At the r2SCAN+rVV10 level, In5P3S2Br2 (space group Imm2) shows a separation ΔE between the top valence band and the next lower band at the hole band edge of 0.16 eV, a minimum energy separation to the next conduction band for states near the CBM of 0.90 eV, a minimum VB1–VB2 splitting over states near the VBM of 0.07 eV and an avg. intralayer electron eff. mass of 0.18 m_0.
At the r2SCAN level, MgGe2As2 (space group I41/amd) shows a magnetic moment of 0.0 μB/atom.